| Formula | Symmetry | Theory | Result |
|---|---|---|---|
| potassium copper iodide (KCuI2) | I4/mcm | r²SCAN+rVV10 | density 4.80 g/cm³; energy above competing phases 58 meV/atom; cohesive energy 2.88 eV/atom |
| Ce2 N2 S1 | P-3m1 | r²SCAN | density 6.35 g/cm³; energy above competing phases -159 meV/atom; cohesive energy 6.06 eV/atom |
| sulvanite-type copper vanadium telluride | - | r²SCAN | density 6.06 g/cm³; energy above competing phases -57 meV/atom; cohesive energy 3.48 eV/atom |
| O5 Te1 W1 | Pmm2 | r²SCAN | density 6.35 g/cm³; cohesive energy 5.17 eV/atom |
| thallium titanium fluoride (Tl2TiF6) | P-3m1 | r²SCAN | density 6.53 g/cm³; energy above competing phases -41 meV/atom; cohesive energy 4.57 eV/atom |
| Li2RhCu | Pmmm | r²SCAN | density 5.98 g/cm³; energy above competing phases 24 meV/atom; cohesive energy 3.22 eV/atom; states at Fermi level 0.36 per eV per atom |
| half-Heusler TiIrAs | F-43m | r²SCAN+rVV10 | density 10.27 g/cm³; energy above competing phases -59 meV/atom; cohesive energy 6.14 eV/atom |
| intermetallic Ti2Ga | I4/mcm | r²SCAN | density 5.52 g/cm³; energy above competing phases 91 meV/atom; cohesive energy 4.44 eV/atom; states at Fermi level 0.96 per eV per atom |
| lanthanum vanadium nitride (LaVN3) | P1 | r²SCAN | density 5.98 g/cm³; energy above competing phases 52 meV/atom; cohesive energy 5.85 eV/atom |
| Pb3BiCuSnTe6 | P63 | r²SCAN | density 7.11 g/cm³; energy above competing phases 81 meV/atom; cohesive energy 2.91 eV/atom |
| lithium bismuth selenide (LiBiSe2) | R-3m | GGA-PBEsol | density 6.63 g/cm³ |
| calcium nickel iridium nitride (Ca2NiIrN2) | I4/mmm | r²SCAN+rVV10 | density 6.43 g/cm³; energy above competing phases 17 meV/atom; cohesive energy 5.20 eV/atom; states at Fermi level 0.44 per eV per atom |
| copper(I) tetrabromoaluminate (CuAlBr4) | P-42c | rev-vdW-DF2 | density 4.00 g/cm³; energy above competing phases -7 meV/atom |
| Pd5AgSe | P4/mmm | r²SCAN+rVV10 | density 10.69 g/cm³; energy above competing phases 9 meV/atom; cohesive energy 4.15 eV/atom; states at Fermi level 0.39 per eV per atom |
| TaSeS | R3m | GGA-PBE | density 6.88 g/cm³; energy above competing phases -3 meV/atom; cohesive energy 5.55 eV/atom; states at Fermi level 0.90 per eV per atom |
| potassium iridium telluride (KIrTe2) | R-3m | r²SCAN+rVV10 | density 7.31 g/cm³; energy above competing phases 44 meV/atom; cohesive energy 4.00 eV/atom |
| Fe2CoCu2Al4 | I4/mmm | r²SCAN | density 6.33 g/cm³; cohesive energy 4.28 eV/atom; states at Fermi level 0.517 per eV per atom |
| titanium molybdenum phosphide (TiMoP) | P-62m | r²SCAN | density 6.78 g/cm³; energy above competing phases -117 meV/atom; cohesive energy 5.56 eV/atom; states at Fermi level 0.34 per eV per atom |
| sodium niobium sulfide (NaNbS6) | Cc | r²SCAN | density 2.95 g/cm³; energy above competing phases -12 meV/atom; cohesive energy 3.93 eV/atom |
| thallium tin iodide (Tl2SnI4) | Pbam | r²SCAN+rVV10 | density 5.91 g/cm³; energy above competing phases 20 meV/atom; cohesive energy 2.63 eV/atom |
| Ge1 O4 Tl4 | P-42_1c | r²SCAN | density 8.42 g/cm³; cohesive energy 3.69 eV/atom |
| molybdenum nickel aluminum boride (Mo4Ni3Al5B4) | Pmmm | GGA-PBEsol | density 6.73 g/cm³; states at Fermi level 0.37 per eV per atom |
| intermetallic YGa | Cmcm | r²SCAN+rVV10 | density 5.57 g/cm³; energy above competing phases -33 meV/atom; cohesive energy 4.46 eV/atom; states at Fermi level 0.53 per eV per atom |
| lithium zirconium sulfide (Li2ZrS3) | Immm | r²SCAN | density 3.13 g/cm³; energy above competing phases 24 meV/atom; cohesive energy 4.66 eV/atom |